Calculated properties

| formula | system | theory | remark | energy above the polar orthorhombic phase (Pca2_1) [meV per formula unit] |
|---|---|---|---|---|
| V/N co-substituted tetragonal ZrO2 of space group P42/nmc, with V on 12.5% of cation sites and N on 6.25% of anion sites | relaxed lattice parameters and positions (zero stress), one Zr28V4O60N4 SQS, no configurational averaging | GGA-PBEsol | the same calculation in r2SCAN+rVV10 missed its lab check; the polar phase is strongly distorted; a more distorted form of the stress-free polar phase is lower; the tetragonal cell is distorted, and is tetragonal only on average | -14.5 |